First-principles data

| crystal | case | functional | remark | result |
|---|---|---|---|---|
| W(110)/wz-AlN(0001)/W(110) heterostructure under short-circuit conditions | 8 cation planes thick, bcc W strained to fit the film, abrupt single-domain model, polarized from bottom to top, with one N vacancy in the outermost layer at the top interface, one per 42 Å², neutral cell | PBEsol on r2SCAN+rVV10 geometries | not checked against measurements | vacancy formation energy E_f (N2 reference at 0 K, no correction) 3.43 eV |
| short-circuited Ru(0001)/ZrO2(111)/Ru(0001) capacitor with a polar Pca2_1 film | 6 cation planes thick, hcp Ru strained to fit the film, abrupt single-domain model, polarization counted from cubic fluorite, polarized from bottom to top, with one O vacancy just above cation plane 4 from the bottom (by its place in the cubic fluorite), on a site that is fourfold in the bulk, one per 46 Å², neutral cell | LDA on r2SCAN+rVV10 geometries | not checked against measurements | vacancy formation energy E_f (O2 reference at 0 K, no correction) 6.35 eV |
| a shorted capacitor of polar (Pca21) Hf0.5Zr0.5O2 (111) between Ir(111) electrodes | 6 cation planes thick, ordered alloy, fcc Ir strained to fit the film, abrupt single-domain model, polarization counted from cubic fluorite, polarized from bottom to top, with one O vacancy just under cation plane 2 from the bottom (by its place in the cubic fluorite), on a site that is fourfold in the bulk, one per 45 Å², neutral cell | r2SCAN+rVV10 | not checked against measurements; includes a local reversal of the film's polarization | vacancy formation energy E_f (O2 reference at 0 K, no correction) 4.46 eV |